{"formula": "N2H4(ads) → 2 NH2(ads) on Ru(0001) with 5.9 preadsorbed O atoms per nm²", "case": "surface cell area 1.02 nm²", "xc": "RPBE//rev-vdW-DF2", "remark": "not checked against measurements", "surface reaction energy ΔE, each adsorbate in its own cell [eV]": -0.99}
{"formula": "I loss from SiI3* to give SiI2* and I* on the Si-terminated (210) facet of HfSi (axis convention b < c < a)", "xc": "rev-vdW-DF2", "remark": "not checked against measurements; an adsorbate has partly split", "surface reaction energy ΔE, each adsorbate in its own cell [eV]": -0.39}
{"formula": "(0001)-oriented beta-Si3N4 with surface concentrations of 6.0 NH2/nm2 and 6.0 NH/nm2", "case": "reaction N-SiH(NMe2)2* + N → N-Si(NMe2)2* + NH (hydrogen abstraction by a radical; following N-H* + SiH(NMe2)3 → N-SiH(NMe2)2* + HNMe2; the grafted Si is bonded to one NH of the surface), 1.50 nm² supercell", "xc": "HSE06-D3(BJ)//r2SCAN+rVV10", "remark": "not checked against measurements", "overall reaction energy ΔE (isolated reactants → isolated products) [eV]": 0.41, "energy of the separated products relative to the separated reactants for the best site identified [eV]": 0.36, "energy change on going from infinitely separated reactants to surface-bound products, before any desorb [eV]": 0.19, "ΔE_des (gaseous product) [eV]": 0.21}
{"formula": "elementary step SiH4* → SiH3* + H* on the Si-terminated (10-12) surface of NbSi2 at a preadsorbed Si coverage of 13.7 nm⁻²", "case": "surface cell area 1.53 nm²", "xc": "RPBE//rev-vdW-DF2", "remark": "not checked against measurements; the layer has a lower arrangement that the search missed", "surface reaction energy ΔE, each adsorbate in its own cell [eV]": -0.85}
{"formula": "uncovered Pt(111) surface", "case": "reaction WF5* → WF4* + F* (further dissociation; following WF6 → WF5* + F*; the grafted W is bonded to one Pt of the surface), 1.07 nm² surface cell", "xc": "rev-vdW-DF2//r2SCAN+rVV10", "remark": "not checked against measurements; its electronic state is in doubt", "reaction energy, E(products) − E(reactants) [eV]": 0.81}
{"formula": "CH3CH2I* → CH2CH2I* + H* on EtCp-precovered Ir(111) (1.9 EtCp/nm²)", "case": "surface cell area 1.61 nm²", "xc": "r2SCAN+rVV10//rev-vdW-DF2", "remark": "not checked against measurements", "surface reaction energy ΔE, each adsorbate in its own cell [eV]": -0.07}
{"formula": "the reaction Ni(iPr-amd)2* → Ni(iPr-amd)* + iPr-amd* on Al-terminated NiAl(100)", "case": "iPr-amd: N,N'-diisopropylacetamidinate", "xc": "optB88-vdW//rev-vdW-DF2", "remark": "this method puts whole depositions too far uphill; an adsorbed state has a lower form, perhaps behind a barrier", "surface reaction energy ΔE, each adsorbate in its own cell [eV]": -5.76}
{"formula": "mono-I-terminated Si(100)-(2×1) (one I bonded to each dimer atom)", "case": "etch step (*Si)2(*SiI)SiI + I(g) → Si-I-Si, with the radical bridging the two atoms whose bond has parted (I• breaking the Si-Si back bond), 1.18 nm² surface cell", "xc": "HSE06-D3(BJ)//r2SCAN+rVV10", "remark": "not checked against measurements; includes the strain of a crowded layer; other bonds change too; without the halogen atom's spin-orbit coupling", "product energy with respect to the separated reactants [eV]": 0.75}
{"formula": "reaction CH3C(C)NCCH2* → CH3CC* + CH2CN* on Al/Cu-terminated η2-CuAl(001) (axes b < c < a)", "xc": "optB88-vdW//rev-vdW-DF2", "remark": "not checked against measurements", "surface reaction energy ΔE, each adsorbate in its own cell [eV]": -0.02}
{"formula": "the reaction CH2C(O)CHC(CH2)O* → CH2C(O)CHC(CH)O* + H* on Rh(100)", "xc": "r2SCAN+rVV10//rev-vdW-DF2", "remark": "not checked against measurements", "surface reaction energy ΔE, each adsorbate in its own cell [eV]": 0.24}
{"formula": "the reaction HfCp(NH)Cl3* → Hf(HCl)CpNCl2* on Hf/N-terminated HfN(100)", "xc": "rev-vdW-DF2", "remark": "this method puts whole depositions too far uphill; an adsorbate's ring lies on the surface, and has nearly left its metal", "surface reaction energy ΔE, each adsorbate in its own cell [eV]": 2.67}
{"formula": "the reaction Mo(C6H6)2* → Mo(C6H6)* + C6H6* on Mo/N-terminated β-Mo2N(001)", "xc": "optB88-vdW//rev-vdW-DF2", "remark": "this method puts whole depositions too far uphill; an adsorbed state has a lower form, perhaps behind a barrier", "surface reaction energy ΔE, each adsorbate in its own cell [eV]": -2.78}
{"formula": "otherwise bare Ge(001)-(2×1)", "case": "reaction SbH2* → SbH* + H* (decomposition of an adsorbed fragment; the group's H moves to a surface Ge atom that is bonded to its site, and its Sb atom bonds to a surface Ge atom that is bonded to its site) at neighbouring atoms of two dimers in one row (Ge-SbH2 and Ge-H), 2.56 nm² surface cell", "xc": "HSE06-D3(BJ)//r2SCAN+rVV10", "remark": "not checked against measurements", "reaction energy for forming the product at the most favourable site found [eV]": -0.48}
{"formula": "Ti(C6H6)2* fragmentation step giving Ti(C6H6)* + C6H6* on a TiN(100) slab with an N/Ti mixed termination", "xc": "optB88-vdW//rev-vdW-DF2", "remark": "this method puts whole depositions too far uphill", "surface reaction energy ΔE, each adsorbate in its own cell [eV]": 0.05}
{"formula": "reaction RuO(OH)* + H* → RuO* + H2O* on the Al/Ru-terminated RuAl(110) surface", "xc": "r2SCAN+rVV10//rev-vdW-DF2", "remark": "this method puts whole depositions too far uphill; the slab's lower magnetic state isn't used", "surface reaction energy ΔE, each adsorbate in its own cell [eV]": 1.33}
{"formula": "densified amorphous SiO2", "case": "reaction Si-O + HCl → Si-Cl + H-O of one molecule with one Si-O bond, at one 1.65 Å bond picked for a low product, with the attacked Si bonded to 4 O, and the leaving O to 2 Si at an angle of 123° to the bond", "xc": "rev-vdW-DF2 on r2SCAN+rVV10 geometries", "remark": "the same calculation in r2SCAN+rVV10 missed its lab check on reaction energies; the glass is a bond-switching model", "energy change on reaction, starting from the free gas and the gas-free glass (negative when favoured) [eV]": -0.04}